Within B2GP-PLYP-D3(BJ)//ωB97X-D3(BJ), the gas-phase dissociative ionization e⁻ + GeMe3(NH2) → GeMe3⁺ + NH2 + 2 e⁻ (remark: not checked against measurements) is found to have a thermodynamic threshold (T = 0 K) of 10.03 eV.
the dissociative attachment process e + SnClI2 → I⁻ + SnClI in the gas phase was studied in ωB97M-V//ωB97X-D3(BJ) (remark: not checked against measurements), where its thermodynamic threshold (T = 0 K) equals -2.08 eV.
the electron-induced heterolytic cleavage RuF2(OH) → RuF(OH)⁺ + F⁻ in the gas phase was studied in PBE0-D3(BJ)//ωB97X-D3(BJ) (remark: not checked against measurements; a ground state's spin is unsure), where its thermodynamic threshold (T = 0 K) equals 9.70 eV.
the gas-phase dissociative ionization e⁻ + POBr2 → PBr2⁺ + O + 2 e⁻ was studied in PBE0-D3(BJ)//ωB97X-D3(BJ) (remark: not checked against measurements), where its thermodynamic threshold (T = 0 K) equals 13.27 eV.
the gas-phase electron-impact dissociative ionization e + WCl6 → WCl5⁺ + Cl + 2e was studied in ωB97M-V//ωB97X-D3(BJ) (remark: not checked against measurements), where its thermodynamic threshold (T = 0 K) equals 10.68 eV.
Within ωB97M-V//ωB97X-D3(BJ), the gas-phase dissociative ionization e⁻ + ZrCl2(OH)2 → ZrCl(OH)2⁺ + Cl + 2 e⁻ (remark: not checked against measurements) is found to have a thermodynamic threshold (T = 0 K) of 11.92 eV.
Within ωB97M-V//ωB97X-D3(BJ), the gas-phase dissociative electron attachment e⁻ + Si(SiCl3)Cl → SiCl⁻ + SiCl3 (remark: not checked against measurements) is found to have a thermodynamic threshold (T = 0 K) of 1.50 eV.
Within PBE0-D3(BJ)//ωB97X-D3(BJ), the gas-phase dissociative ionization e⁻ + MoCl3(OtBu) → MoCl2(OtBu)⁺ + Cl + 2 e⁻ (remark: not checked against measurements) is found to have a thermodynamic threshold (T = 0 K) of 11.06 eV.
Within ωB97M-V//ωB97X-D3(BJ), the gas-phase reaction e + MoO2I → MoO2 + I⁺ + 2e (remark: not checked against measurements; includes a large, rough spin-orbit shift) is found to have a thermodynamic threshold (T = 0 K) of 13.39 eV.
Within ωB97M-V//ωB97X-D3(BJ), the gas-phase ion-pair formation e⁻ + MoOBr → MoBr⁺ + O⁻ + e⁻ (remark: not checked against measurements; unsure, as CCSD(T) disagrees) is found to have a thermodynamic threshold (T = 0 K) of 12.48 eV.
the electron-induced heterolytic cleavage SiHFI2 → SiFI2⁺ + H⁻ in the gas phase was studied in PBE0-D3(BJ)//ωB97X-D3(BJ) (remark: not checked against measurements), where its thermodynamic threshold (T = 0 K) equals 10.57 eV.
the gas-phase ion-pair formation e⁻ + Pt(CO)2(CNMe) → Pt(CO)(CNMe)⁻ + CO⁺ + e⁻ (CNMe: methyl isocyanide) was studied in B2GP-PLYP-D3(BJ)//ωB97X-D3(BJ) (remark: not checked against measurements), where its thermodynamic threshold (T = 0 K) equals 14.35 eV.
the gas-phase electron-impact dissociative ionization e + BOI → BI⁺ + O + 2e was studied in r²SCAN-D4//ωB97X-D3(BJ) (remark: not checked against measurements), where its thermodynamic threshold (T = 0 K) equals 17.54 eV.
Within r²SCAN-D4//ωB97X-D3(BJ), the gas-phase dissociative electron attachment e⁻ + BOF → BO⁻ + F (remark: not checked against measurements) is found to have a thermodynamic threshold (T = 0 K) of 4.45 eV.
Within r²SCAN-D4//ωB97X-D3(BJ), the gas-phase EI fragmentation pathway HfH3(SH) + e⁻ → [HfH3]⁺ + SH + 2e⁻ (remark: not checked against measurements) is found to have a thermodynamic threshold (T = 0 K) of 11.74 eV.
the gas-phase dissociative ionization e⁻ + Zr(NH2)2(NMe2)2 → Zr(NH2)2(NMe2) + NMe2⁺ + 2 e⁻ was studied in PBE0-D3(BJ)//ωB97X-D3(BJ) (remark: not checked against measurements; a ground state's spin is unsure; the ion is taken intact, though it has a lower isomer), where its thermodynamic threshold (T = 0 K) equals 12.25 eV.
Within CCSD(T)//ωB97X-D3(BJ), the gas-phase dissociative electron attachment e⁻ + SiBr2 → SiBr + Br⁻ (remark: not checked against measurements) is found to have a thermodynamic threshold (T = 0 K) of 0.36 eV.
Within ωB97M-V//ωB97X-D3(BJ), the gas-phase dissociative ionization e⁻ + RuCl(NH2) → Ru(NH2) + Cl⁺ + 2 e⁻ (remark: not checked against measurements) is found to have a thermodynamic threshold (T = 0 K) of 17.02 eV.
Within r²SCAN-D4//ωB97X-D3(BJ), the gas-phase dissociative ionization e⁻ + RuCpEt(CO) → RuCp(CO) + C2H5⁺ + 2 e⁻ (remark: not checked against measurements) is found to have a thermodynamic threshold (T = 0 K) of 11.14 eV.
the gas-phase dissociative ionization e⁻ + AlMe(iBu) → Al(iBu) + CH3⁺ + 2 e⁻ was studied in PBE0-D3(BJ)//ωB97X-D3(BJ) (remark: not checked against measurements), where its thermodynamic threshold (T = 0 K) equals 12.04 eV.
the gas-phase EI fragmentation pathway SiH(OSiH3) + e⁻ → [SiH]⁺ + SiH3O + 2e⁻ was studied in B2GP-PLYP-D3(BJ)//ωB97X-D3(BJ) (remark: not checked against measurements), where its thermodynamic threshold (T = 0 K) equals 13.18 eV.
the gas-phase dissociative ionization e⁻ + PtBr → Pt + Br⁺ + 2 e⁻ was studied in CCSD(T)//ωB97X-D3(BJ) (remark: not checked against measurements; includes a large, rough spin-orbit shift; a ground state's spin is unsure), where its thermodynamic threshold (T = 0 K) equals 14.51 eV.
gas-phase negative ion formation via e⁻ + CrO2I2 → CrOI2⁻ + O was studied in B2GP-PLYP-D3(BJ)//ωB97X-D3(BJ) (remark: not checked against measurements; the double hybrid and the other functionals disagree), where its thermodynamic threshold (T = 0 K) equals 3.34 eV.
Within B2GP-PLYP-D3(BJ)//ωB97X-D3(BJ), gas-phase CO⁺ formation via e⁻ + Co(CO)2(NO)(NH3) → Co(CO)(NO)(NH3) + CO⁺ + 2e⁻ (remark: not checked against measurements) is found to have a thermodynamic threshold (T = 0 K) of 15.69 eV.